Simulation summary

Compound  Symmetry  Theory  Result
rhombohedral GeKS₄Sc₄  R3̄m  r²SCAN  elastic shear modulus 46 GPa; Young's modulus 114 GPa
O$_2$Se  Pbcm  DD-RSH-CAM with spin-orbit coupling  offset of the lowest direct gap above the band gap calculated with DD-RSH-CAM 0.49 eV